Calculated properties

Q: What does LAK give for the chromium selenide Cr₅Se₄ (I4/m) (remark: doubtful: the average over energy may be far from the value at the Fermi level itself, and can even change the other way)?
A: The electronic density of states near the Fermi level (within about 0.2 eV) is 0.361 states/eV per atom.

Task: estimate the r²SCAN result for the cobalt nickel oxide CoNi₅O₈ (F4̄3m) (+2% biaxial strain in (111), no Poisson relaxation) (remark: doubtful: the cells may be in different spin or electronic states, so their differences needn't come from the stated change).
Answer: electronic density of states near the Fermi level (within about 0.4 eV) 0.772 states/eV per atom, spin polarization P close to the Fermi level 30.14 % and maximum local spin moment 2.364 μB

Q: What does GGA-PBEsol give for ZrVCu₂Sn₄ intermetallic (P4mm)?
A: The bulk modulus K is 108 GPa.

Q: What does CHGNet 0.3.0 (machine-learned potential) give for Ca3MnBi2O9 (P-3m1)?
A: The frequency of the lowest Γ-point optical mode (negative values denote imaginary frequencies) is -406.7 cm^-1.

Q: What does TPSS give for Sc₃Co₄Hg intermetallic (R3̄m)?
A: The electronic density of states near the Fermi level (within about 0.2 eV) is 0.559 states/eV per atom.

Q: What does GGA-PBEsol give for NaSrSbCl₆ (P312)?
A: The ρ is 2.820 g/cm³, the average nearest-neighbor distance ⟨dNN⟩ is 2.704 Å, the lattice parameter a is 7.076 Å, the lattice constant c is 6.044 Å and the avg. NN distance at the Sr site (6 neighbors) is 2.861 Å.

Q: What does GGA-PBEsol give for the vanadium manganese tin silicide V₂MnSn₅Si (C2) ((001) in-plane biaxial strain of +2.4%) (remark: doubtful)?
A: The net magnetization is 0.1 μ_B/atom.

Q: What does GGA-PBEsol give for the silver bismuth telluride AgBiTe₂ (I4̄2d)?
A: The orientationally averaged effective hole mass (harmonic average) is 0.614 mₑ.

Task: estimate the r²SCAN+rVV10 result for the titanium tin platinum selenide TiSn₂PtSe₈ (P2/m) (remark: doubtful: it includes the strain energy of another functional's geometry).
Answer: E_form -0.6 eV atom⁻¹

Q: What does GGA-PBEsol give for RbIBr₂ (R3̄m)?
A: The total (electronic + ionic) dielectric constant is 6.

Task: estimate the TM result for CaTiPt₆ intermetallic (P4/mmm).
Answer: electronic density of states near the Fermi level (within about 0.2 eV) 0.725 states/eV per atom

Task: estimate the GAM result for TiScBr6 (R-3) (on the lattice of TiGaBr6).
Answer: net magnetization 0.1 μ_B/atom

Task: estimate the GGA-PBEsol result for LiSbSe₂ (R3̄m).
Answer: volume 22 Å³/atom

Task: estimate the r²SCAN+SOC result for Ti₂V₄Pd₃ intermetallic (Fmm2).
Answer: electronic density of states near the Fermi level (within about 0.2 eV) 1.269 states/eV per atom

Task: estimate the SOGGA result for δ-MoN (P6₃mc) (under 5 GPa).
Answer: electronic density of states near the Fermi level (within about 0.4 eV) 0.392 states/eV per atom

Task: estimate the vdW-DF3-opt1 result for Cu₂BiSbS₂F₄ (Amm2).
Answer: calculated band gap 1.8 eV

Task: estimate the MS-B86bl result for Nb₃Rh intermetallic (Pm3̄n).
Answer: electronic density of states near the Fermi level (within about 0.2 eV) 0.708 states/eV per atom

Task: estimate the r²SCAN result for Nb₂MoPt intermetallic (P4/mmm).
Answer: lattice parameter a 3.277 Å, lattice constant c 6.227 Å, ρ 11.85 g/cm³ and average nearest-neighbor distance ⟨dNN⟩ 2.776 Å

Q: What does HLE16 give for As₆S₂Te₇ (C2/m) (in the Sb₆S₂Te₇ lattice)?
A: The calculated band gap is 0.3 eV.

Q: What does r²SCAN give for the cesium rubidium lanthanum oxide CsRbLa₂O₄ (P6̄m2)?
A: The orientationally averaged effective hole mass (harmonic average) is 1.631 mₑ and the median ħω of optical transitions is 8.951 eV.

Q: What does r²SCAN give for Sr₃AsClBr₂ (P4/mmm) ((001) in-plane biaxial strain of -0.5%)?
A: The electron effective mass m* is 0.40 mₑ.

Q: What does PET-OMat-S (machine-learned potential) give for Np₂Rh₂Sn intermetallic (P4/mbm)?
A: The bulk modulus K is 115 GPa.

Q: What does r²SCAN give for the hafnium palladium nickel silicide HfPdNi₂Si₄ (Pm) (-2.4% [001] uniaxial strain) (remark: doubtful: it relaxed to a cell whose proportions differ from the given one's by over 8%)?
A: The volume is 14 Å³/atom.

Q: What does r²SCAN give for HfPt₂Ni intermetallic (I4/mmm)?
A: The volume is 15 Å³/atom.

Task: estimate the MACE-MPA-0 (machine-learned potential) result for the magnesium copper indium selenide Mg₂CuInSe₄ (P1) (P1 atomic arrangement with 54% mixed pairs).
Answer: E_form -0.8 eV atom⁻¹

Q: What does HSE give for the magnesium cadmium telluride MgCdTe₂ (Amm2)?
A: The calculated direct gap Eg,dir is 2.183 eV, the Hill shear modulus is 9.80 GPa, the VRH Young's modulus is 25.45 GPa, the Poisson's ratio from the Hill-averaged bulk and shear moduli is 0.298, the isotropic aggregate VP is 2.716 km/s and the transverse sound velocity vt of the polycrystalline aggregate is 1.457 km/s.

Task: estimate the SevenNet-l3i5 (machine-learned potential) result for PdNi₂In intermetallic (I4̄m2).
Answer: frequency of the lowest Γ-point optical mode (negative values denote imaginary frequencies) 126.6 cm^-1

Q: What does r²SCAN give for AgPtAu₆ intermetallic (I4/mmm) ((110) in-plane biaxial strain of +1.5%)?
A: The mean in-plane stress (negative in compression) is 1.514 GPa.

Q: What does PET-OMAD-S+D3(BJ) (machine-learned potential) give for the potassium sodium chloride KNa₄Cl₅ (Immm)?
A: The volume is 23 Å³/atom.

Task: estimate the SevenNet-l3i5 (machine-learned potential) result for FePd5 (P4/mmm).
Answer: volume 15 Å³/atom

Task: estimate the SevenNet-l3i5 (machine-learned potential) result for Cu₂IrAl₃ intermetallic (P4/mmm).
Answer: elastic stiffness c11 121.1 GPa, elastic stiffness c12 130.6 GPa, elastic stiffness c13 130.0 GPa, elastic stiffness c33 179.6 GPa and elastic stiffness c44 51.30 GPa

Task: estimate the PET-MAD-S 1.6 (machine-learned potential) result for Hg₃SeTe₂ (I4̄m2).
Answer: frequency of the lowest Γ-point optical mode (negative values denote imaginary frequencies) 16.52 cm^-1